Computed values

We ran r2SCAN+rVV10 on S5 Se5 W3 (P1, No. 1) and found that its calculated density is 6.45 g/cm³, its decomposition energy (negative if stable) is 16 meV per atom and its cohesion energy is 4.74 eV per atom. We ran r2SCAN+rVV10 on Au1 Cs3 Pb2 Sn2 (Pmmn, No. 59) and found that its calculated density is 6.05 g/cm³, its decomposition energy (negative if stable) is 5 meV per atom and its cohesion energy is 2.80 eV per atom. We ran r2SCAN+U on SrMnO2(SO4) (P21/m) and found that its magnetic moment is 0.00 μB/atom. When Bi1 O5 Ru1 (P-1, No. 2) is calculated with r2SCAN+rVV10, the magnetic moment is 0.00 μB/atom. When Ba3MoOSe4 (P-1) is calculated with r2SCAN, the formation enthalpy is -2.00 eV per atom. We ran r2SCAN+U on Mn1 O6 Y3 (P2/c, No. 13) and found that its magnetic moment is 0.00 μB/atom. We ran r2SCAN+rVV10 on SnNbO3 (P-1) and found that its formation enthalpy is -2.23 eV per atom. When Ca2 Pb1 Po3 Sn1 Te1 (Pmmm, No. 47) (start: HSE06) is calculated with G₀W₀@HSE06 with spin-orbit coupling, the classification margin from one-shot GW is 0.21 eV, the E_inv (G0W0, negative for inverted bands) is -0.21 eV and the lasting inversion energy E_inv at the G_0W_0 level is -0.21 eV.